At the PBEsol level, ordered NiSi<sub>0.25</sub>Ge<sub>0.75</sub> (Pmn2<sub>1</sub>) (+1.5% [001] uniaxial strain) shows a density of states within about 0.4 eV of the Fermi level of 0.312 states/eV per atom and a uniaxial stress, positive in tension of 1.488 GPa.
At the PBE level, YAg2 (I4/mmm) (+1.5% shear strain between [110] and [001]) shows a density of states within about 0.2 eV of the Fermi level of 0.428 states/eV per atom, a mean Fermi velocity of 5.565 10⁵ m/s, an energy relative to the unstrained cell of 0.415 meV/atom and a shear stress of 0.432 GPa.
According to PBEsol, HfZrN2 (C2/m) has a formation energy of -1.94 eV per atom.
According to PBEsol, Ba2CuTe3 (P-6) has a volume of 46.9 Å³ per atom.